Simulation summary

BaAl4 (I4/mmm), K-for-Ba substitution, on 1 of 5 sublattice sites; PET-MAD-S 1.6 (machine-learned potential); ΔE_sub: 1.62 eV
aluminum fluoride (AlF3) (Cmcm), Si-for-Al substitution (site 1 of 2), on 1 of 6 sublattice sites; DFT-PBE (remark: doubtful); ΔE_sub: 5.68 eV
WSTe (P-3m1), As substituting for Te, under -2.25% of biaxial strain in the (0001) plane (on the ordered crystal's own axes), 1 in 8; PET-OMat-S+D3(BJ) (machine-learned potential); ΔE_sub: -0.21 eV
4H-barium ruthenate (P63/mmc), Sb-for-Ru substitution, on 1 of 8 sublattice sites; SevenNet-l3i5 (machine-learned potential); ΔE_sub: -1.08 eV
ordered Ba0.5Sr0.5Si2 (P2/m), Rb-for-Ba substitution, on 1 of 4 sublattice sites; DFT-PBEsol; ΔE_sub: 1.61 eV
Co3NiSi4 (R3), Mn-for-Ni substitution, on 1 of 4 sublattice sites; WC (remark: doubtful: it includes the strain energy of another functional's geometry); ΔE_sub: -0.12 eV
LiPt2Sn (P63/mmc), In-for-Li substitution, on 1 of 8 sublattice sites; DFT-PBEsol (remark: doubtful: it includes the strain energy of another functional's geometry); ΔE_sub: 0.10 eV
Ta3Ge5Si (C2), Zr-for-Ta substitution (next to 7 Ge and 3 Si), on 1 of 9 sublattice sites; rev-vdW-DF2 (remark: doubtful: it includes the strain energy of another functional's geometry); ΔE_sub: -1.07 eV
Ga4TeSe2S (P3m1), Hg-for-Ga substitution (site 2 of 4), on 1 of 16 sublattice sites; PBE+D3(BJ); ΔE_sub: 1.07 eV
Ti4InAlC2 (P-6m2), Si-for-Al substitution, on 1 of 4 sublattice sites; PBE+rVV10L (remark: doubtful: it includes the strain energy of another functional's geometry); ΔE_sub: -0.45 eV
α-silicon nitride, S-for-N substitution (site 1 of 4), on 1 of 16 sublattice sites; vdW-DF-cx (remark: doubtful: it includes the strain energy of another functional's geometry); ΔE_sub: 5.64 eV
ordered Cu2Sb0.5As0.5 (P4mm), Ge-for-As substitution, on 1 of 4 sublattice sites; PET-OMAD-S (machine-learned potential); ΔE_sub: -0.02 eV
GaAl5N6 (R3), Si-for-Al substitution (site 3 of 3), on 1 of 20 sublattice sites; DFT-PBE; ΔE_sub: 2.85 eV
MoReS2Te2 (Imm2), Bi-for-Re substitution, on 1 of 4 sublattice sites; PET-OMat-S (machine-learned potential); ΔE_sub: 2.65 eV
In2Ga2SSe3 (P3m1), Br-for-S substitution, on 1 of 4 sublattice sites; PET-OMat-S+D3(BJ) (machine-learned potential); ΔE_sub: 0.40 eV
GaAl2Sb3 (Imm2), Se-for-Sb substitution (next to 2 Al and 2 Ga), on 1 of 15 sublattice sites; DFT-PBEsol; ΔE_sub: -0.02 eV